Simulation summary

orthorhombic O7Sr3Zr2 (space group Fmm2), (001) face
functional: r²SCAN
specific surface energy: 1.06 J m⁻²

monoclinic Cu2SiTe3 (space group Cc), neutral copper monovacancy, Cu-rich growth conditions
functional: r²SCAN
E_f: -0.06 eV

orthorhombic CdS2Y4 (space group Cmcm), (130) face
functional: PBEsol
E_vac − EF: 3.26 eV

hexagonal Fe6Ge6Sc (space group P6/mmm)
functional: r²SCAN
calculated band gap: 0.00 eV

trigonal CuIr2 (space group P-3m1), (0001) face
functional: BEEF-vdW, on RPBE's structures
BEEF-vdW oxygen adsorption energy E_ads: 0.53 eV
ΔE_CO* (BEEF-vdW): -1.91 eV
ΔΔE_ads(O − CO) from DFT with BEEF-vdW: 2.44 eV

orthorhombic yttrium oxynitrate (YO(NO3)) (space group Pcca)
functional: r2SCAN+D4
B0: 57 GPa

monoclinic F8Rb2Zn3 (space group C2/m)
functional: r2SCAN+rVV10
calculated density: 4.16 g/cm^3
E_compound − E_competing phases: 70 meV atom⁻¹
cohesive energy (E_coh): 3.80 eV/atom

tetragonal Mo2Ti2V (space group I4/mmm), (001) face, slab: large
functional: RPBE
RPBE Ead(CO): -2.866 eV